Simulation summary

pristine (0001) facet of hexagonal-phase La₂O₃, F atom (bonded to 2 La of the surface) of reacted SF6 (split into F4S (on La) and 2 × F (on La)), 0.83 nm⁻² coverage by r2SCAN+rVV10 (remark: other products may be lower) -> F(adsorbate)-La(surface) bond distance 2.49 Å, z − z(top heavy atom of the adsorbate-free surface) 0.8 Å